{"formula": "C2 Ti1 V1", "sg": "R-3m, No. 166", "xc": "r²SCAN", "average volume per atom [Å3/atom]": 9}
{"formula": "CuAl3As2Se2", "sg": "P-4m2", "xc": "HSE06 with spin-orbit coupling where it matters, at 300 K", "HSE06 hole DOS mass [m_0]": 0.79}
{"formula": "MgFeSiO4", "sg": "Pnma", "xc": "r²SCAN+U", "rigidity modulus [GPa]": 59, "elastic modulus (E) [GPa]": 155}
{"formula": "In1 Sn3 Y2", "sg": "Amm2, No. 38", "case": "spin-orbit: if heavy", "xc": "Ziman's formula (on r²SCAN's electron-phonon coupling, with PBEsol's spin-orbit correction)", "phonon-limited TCR at 300 K (r2SCAN, including any SOC correction) [% per K]": 0.345}
{"formula": "Cu2 Mg1 Sm2", "sg": "P4/mbm, No. 127", "xc": "r²SCAN with the coupling to phonons", "r2SCAN electronic specific heat coefficient γ, including any spin-orbit correction [mJ/(mol K²)]": 15.70}
{"formula": "Be5 Se2 Te3", "sg": "C2, No. 5", "xc": "r²SCAN with independent particles and HSE06's gap, at 589 nm", "double refraction at 589 nm (if that is longer than the direct-gap wavelength)": 0.002, "n at 589 nm (for ħω < direct Eg)": 2.65}
{"formula": "Cu2Cr3TiSe8", "sg": "R-3m", "xc": "r²SCAN, from the optical spectrum", "plasma frequency of the Drude term [eV]": 2.04}
{"formula": "C1 Hf6 N2", "sg": "P-31m, No. 162", "case": "(2-1-12) slab", "xc": "r²SCAN", "surface formation energy [J/m2]": 2.1}